Computed values

Q: What does PBEsol give for Al solute at a symmetric Σ11 (113)/[1-10] tilt boundary in BCC Mo (solute coverage of 1.01 nm⁻²) (remark: the same calculation in r2SCAN missed its lab check)?
A: The E_seg at the most stable site (reference: most stable site in bulk Mo, negative = bound) is -0.35 eV.